First-principles data

formula & case & theory & remark & result \\
\hline
interstitial O near the interface of amorphous ZrO2 on amorphous Al2O3 & 4.9 Å into the amorphous Al2O3 from interface 1, bonded to 2 Al + 1 O at charge +2, bonded to 4 Al at charge -2 & HSE06 hybrid DFT & one site in one model & net spin moment (charge state -1) 1 μB; length of the O atom's shortest bond, to Al (charge state -1) 1.811 Å; intrinsic atomic orbital (IAO) charge of the O atom (charge state -1) -0.66 e; largest Hirshfeld spin of one atom, on O (charge state -1) 0.47 μB \\
oxygen-deficient, lanthanum-doped HfO2 in the tetragonal P42/nmc structure (compensating vacancies on 1.56% of O sites, dopants on 6.25% of cation sites and filling one by one the adjacent cation layers stacked along b of the polar cell) & Hf30La2O63 supercell, cell shape and volume relaxed to zero stress & HSE06 on r2SCAN+rVV10 geometries & the same calculation in r2SCAN+rVV10 missed its lab check; the tetragonal cell is distorted, and is tetragonal only on average & energy relative to the polar Pca21 phase 27.0 meV per formula unit \\
step Ir(cyclo-C(CH2)CHCHCHCH)* → Ir* + cyclo-C(CH2)CHCHCHCH* on Ir(211) + 3.7 O/nm² & A = 1.09 nm² & rev-vdW-DF2 & this method puts whole depositions too far uphill & reaction energy (each species adsorbed separately) 0.43 eV \\
initially bare W(110), after adsorbing 10.6 Br per nm² & reaction HBr(g) → Br(surface) + 1/2 H2(g), 0.85 nm² cell & r2SCAN+rVV10 & this method missed its lab check & mean reaction energy (from zero up to this coverage) -1.63 eV \\
Si-C bond rupture in the Si(OH)3-CH2F model cluster by HF(aq), representing a pristine or plasma-processed low-k film & 3 additional explicit water molecules, 1 M etchant, associative mechanism & DLPNO-CCSD(T)/CBS//B3LYP-D4 plus ωB97M-V/SMD solvation & this method missed its lab check; the change with temperature is unreliable & log10 of the Eyring rate per bond in s⁻¹ (80 °C, 1 mol/L of etchant) -11.8 \\
Al–CH3CH(CH2)CH3 bond scission in Al(CH3CH(CH2)CH3)3* giving Al(CH3CH(CH2)CH3)2* + CH3CH(CH2)CH3* on Al-terminated Ni2Al3(10-11) & - & optB88-vdW//rev-vdW-DF2 & this method puts whole depositions too far uphill & reaction energy (each species adsorbed separately) -0.84 eV \\
amorphous In-Ga-Zn oxide (In:Ga:Zn = 3:2:1) & In atom (bonded to 5 O at 2.08 to 2.32 Å), defect-free, quenched sample 4 & LAK on r2SCAN geometries & such values missed their lab check, which had only other elements; a learned potential made the glass & quadrupole coupling C_Q of ¹¹⁵In -280 MHz \\
AlN(0001) with 3 F per 4 outermost Al atoms, after adsorbing 2.0 HF per nm² & cell area 1.00 nm² & r2SCAN+rVV10 & a rebuilt layer, which a real surface needn't reach; from a provisional projection; the polar slab has an unscreened field & mean ICOHP of the intact back bonds to F, N before the modification (surface Al bonded to 1 F of the added atoms) -5.26 eV; mean ICOHP of the intact back bonds to F, N after the modification (surface Al bonded to 1 F of the added atoms) -5.57 eV \\
bare wurtzite ZnO(10-10) & reaction SiH2(NEt2)2 → SiH2(NEt2)* + NEt2* (dissociative adsorption), 1.34 nm² cell & r2SCAN+rVV10 & - & zero-point correction to the adsorption energy before reaction 0.01 eV; zero-point correction to the reaction energy (from the separated reactants to the product) -0.06 eV \\
a shorted capacitor of wurtzite AlN (0001) between Ti-ended TiN(111) electrodes & 8 cation planes thick, rock-salt TiN strained to fit the film, abrupt single-domain model, with 1 N added for each outermost cation at its top interface, polarized away from the top interface & r2SCAN+rVV10 & not checked against measurements; an electrode reconstructed & out-of-plane polarization in the film's middle as a share of the bulk's 97 % \\
H2 adsorbed on Al-terminated γ-TiAl(110) precovered with 10.2 CH3 per nm² & A = 1.37 nm² & RPBE//rev-vdW-DF2 & the same calculation in rev-vdW-DF2 missed its lab check on clean surfaces; the surface itself rearranges; the layer rearranges into a lower form than its reference; the layer has a lower arrangement that the search missed; may include a further rebuilding of the surface & adsorption energy (negative if bound) 0.02 eV; change in adsorption energy from the clean surface (positive if weaker) 0.02 eV \\
hydroxylated α-Al2O3(0001) surface with 15.3 bridging OH groups per nm² & band of the antisymmetric deformation of SiH3 bonded to O (mixed with the O-Si stretch of SiH3 bonded to O; 2 modes per cell) at the reacting site after the step O-H* + SiH3(NSi2H6) → O-SiH3* + disilazane, simulation cell of 1.4 nm² & r2SCAN+rVV10 & the product may have lower forms & share of the named motion in the band 76 % \\
gaseous Re(OH) & name: hydroxorhenium & binary-encounter-Bethe (BEB) theory on G0W0 levels//ωB97X-D3(BJ) & not checked against measurements & peak total electron-impact ionization cross section 9.02 Å²; electron energy at the peak of the ionization cross section 66 eV \\
amorphous GaZnO_x (Ga/Zn = 1/2) & O atom (bonded to 2 Ga and 1 Zn; 2.81 Å from the defect) at interstitial H (charge +1; as a hydroxyl; nearest metals Ga at 2.4 Å, Zn at 2.4 Å, Zn at 2.5 Å, Zn at 2.9 Å and Zn at 3.0 Å) & r2SCAN meta-GGA & not checked against measurements; a learned potential made the glass; includes a lasting rearrangement of the glass; without the cell's charged background, about 0.2 eV higher per unit of positive charge; with the core hole its sign may differ & initial-state O 1s binding-energy shift (relative to its element's mean in the defect-free film) -0.34 eV; initial-state O 1s binding-energy shift (relative to the same atom without the defect) 0.29 eV \\
the aqueous cleavage of the Al-N bond of AlCl2(H2O)-NH2 (a cluster model of AlN) by HF & 3 further explicit waters, etchant at 1 mol/L, a path on which the metal first binds the new group & DLPNO-CCSD(T)/CBS//B3LYP-D4 plus ωB97M-V/SMD solvation & this method missed its lab check; the change with temperature is unreliable; the metal has fewer neighbors than in many solids, so may react far more easily than its film; the metal may hold too few waters; ωB97M-V's barriers on metals are below measured ones & log10 of the Eyring rate per bond in s⁻¹ (80 °C, 1 mol/L of etchant) 4.3 \\
tin-doped ZrO2 in the polar Pca2_1 phase, Sn on 6.25% of cation sites & Zr30Sn2O64 SQS (one configuration), (111) film strained biaxially by +2%, collective polarization reversal, o-t-o path & DFT (PBEsol) & not checked against measurements & switching barrier 30.5 meV per formula unit; energy of the reversed state relative to the start, with the dopants left in place 5.9 meV per formula unit; spontaneous polarization (half the charge switched along c) 45.3 μC/cm² \\